La6OsCl10 (P-1, triclinic) by r2SCAN + SOC → valence-band spin-splitting energy 0.00 meV, linear-in-k valence-band spin-splitting parameter 0.00 eV Å, conduction-band spin splitting 0.00 meV, conduction band spin splitting parameter α_c 0.00 eV Å
BaLaFeNbO6 (I-4, tetragonal) by HSE06 → computed E_g^dir 2.48 eV
CaInCr2O8 (I-4m2) by HSE06 → computed electronic band gap 1.93 eV
Sr3Ag3Au (C2/m) by r2SCAN → Ag 4d electron count per atom (filled states) 9.9, Ag 4d-band center vs. E_F (occupied states) -5.00 eV, Au 5d electron count per atom (filled states) 9.9, Au 5d-band center vs. E_F (occupied states) -4.56 eV
LaMoB3 (P21/m, monoclinic) by r2SCAN → N(E_F) 0.34 per eV per atom
Cs2Na2B10O17 (C2/c, monoclinic) by r2SCAN → K/G 1.48, v_l 4.82 km s⁻¹, shear-wave speed c_s 2.88 km s⁻¹, v_m 3.18 km s⁻¹, Debye temperature 411 K, lower limit of lattice thermal conductivity 1.1 W/m-K
Rb2PuCl5 (Pnma) by r2SCAN+rVV10 → C11 30.5 GPa, C12 16.6 GPa, C13 12.0 GPa, C22 48.0 GPa, C23 20.4 GPa, C33 33.0 GPa
KCuHgS2 (P2/c, monoclinic) by r2SCAN+rVV10 → effective electron mass at 4° to the a direction 0.37 m0, electron mass 4° off the ab-plane normal 0.47 m0, effective electron mass in the b direction 1.1 m0